Simulation summary

r2SCAN + spin-orbit coupling run on C7H7CuINO2 [P2_1/c, No. 14] finished: VB spin splitting = 0.00 meV, valence-band spin-splitting strength α_v = 0.00 eV Å, spin splitting Δ_CB = 0.00 meV, CB spin-splitting coefficient α = 0.00 eV Å
r2SCAN + spin-orbit coupling run on cesium hexachloroplumbate(IV) [Fm-3m, No. 225] finished: VB spin splitting = 0.00 meV, valence-band spin-splitting strength α_v = 0.00 eV Å, spin splitting Δ_CB = 0.00 meV, CB spin-splitting coefficient α = 0.00 eV Å
r²SCAN run on ZrNi2Ga5 [I4/mmm] finished: number of 4d electrons per zirconium atom in filled states = 3.4, barycentre of the filled part of the Zr 4d band referenced to the Fermi energy = -2.58 eV, number of 3d electrons per nickel atom in filled states = 8.9, barycentre of the filled part of the Ni 3d band referenced to the Fermi energy = -2.22 eV, number of 4s electrons per gallium atom in filled states = 1.1, barycentre of the filled part of the Ga 4s band referenced to the Fermi energy = -7.10 eV
r²SCAN run on Ba2GdRuO6 [Fm-3m] finished: volume = 14.8 A^3/atom
r²SCAN run on LaPtGeO [P4/nmm, No. 129] finished: number of 5d electrons per lanthanum atom in filled states = 1.4, barycentre of the filled part of the La 5d band referenced to the Fermi energy = -4.30 eV, number of 4f electrons per lanthanum atom in filled states = 0.2, barycentre of the filled part of the La 4f band referenced to the Fermi energy = -3.51 eV, number of 5d electrons per platinum atom in filled states = 9.0, barycentre of the filled part of the Pt 5d band referenced to the Fermi energy = -3.98 eV
r²SCAN run on BaMg11Ag [C2/m, No. 12] finished: ρλ along the worst axis = 21.9 ×10⁻¹⁶ Ω m²
r²SCAN run on SrAg2InSn [Imm2, No. 44] finished: imaginary dielectric function ε_2 (interband only) at 3 eV = 11, imaginary dielectric function ε_2 (interband only) at 5 eV = 4.5
r²SCAN run on YBiO4 [P21/c] finished: calculated lowest direct bandgap = 1.43 eV, calculated band gap including spin-orbit coupling = 1.41 eV
r²SCAN run on Rh2FeIn [P4/mmm, No. 123] finished: number of 4d electrons per rhodium atom in filled states = 8.5, barycentre of the filled part of the Rh 4d band referenced to the Fermi energy = -2.70 eV, number of 3d electrons per iron atom in filled states = 6.3, barycentre of the filled part of the Fe 3d band referenced to the Fermi energy = -4.00 eV, number of 5s electrons per indium atom in filled states = 1.0, barycentre of the filled part of the In 5s band referenced to the Fermi energy = -7.07 eV
r²SCAN run on La2YbSi2 [P4/mbm, No. 127] finished: calculated bandgap energy = 0.00 eV
r²SCAN run on RbHg2ScF8 [P-1, No. 2] finished: ΔH_f = -2.68 eV/atom
r²SCAN run on SrRhIrP2 [P3_221, No. 154] finished: slope of E_g versus pressure = 10.4 meV/GPa, calculated slope of E_g versus the natural logarithm of volume = -1.42 eV, calculated hydrostatic deformation potential of the lowest direct gap (dE/d ln V) = -1.23 eV, bulk modulus B = 136 GPa